Calculated properties

Compound  Space group  Case  Theory  Remark  Result
SnSSe  P6<sub>3</sub>mc  sheet, 2 layers  DFT-LDA  doubtful  ionization potential (IP) 6.5 eV
ZrHfS<sub>2</sub>Se<sub>2</sub>  P-3m1  H<sub>i</sub><sup>0</sup>, 24-atom cell, from the pure elements  PET-OMat-S+D3(BJ) (machine-learned potential)  -  ΔE<sub>f</sub> 0.5 eV